Computed values

ordered GeS0.125Se0.5Te0.375 (space group Pm), +4.5% uniaxial deformation along [010] by HSE06@PBE => theoretical smallest direct gap 0.880 eV
C, ultrathin sheet, +2.4% in-plane biaxial strain by TPSS => energy relative to the unstrained cell 35.85 meV/atom, mean in-plane stress, positive in tension 8.877 N/m
VTiGe2 (space group Immm) by PBE => volume 15.4 Å³/atom
Ru4Ge3C (space group R3) by r²SCAN (remark: doubtful: it includes the strain energy of another functional's geometry) => energy of formation 0.04 eV/atom
Pd2Ni2GeSi3 (space group Pm), -0.5% biaxial strain in the (001) plane by SevenNet-l3i5 (machine-learned potential) => energy relative to the unstrained cell 0.303 meV/atom, mean in-plane stress, positive in tension -0.656 GPa
P2FeGaO6 (space group R3m) by PBEsol => energy of formation -1.55 eV/atom
TiSiO4 (space group Cmmm) by r²SCAN => theoretical smallest direct gap 1.486 eV
Y2Al5BN8 (space group P3m1) by SevenNet-0 (machine-learned potential) => volume 11.9 Å³/atom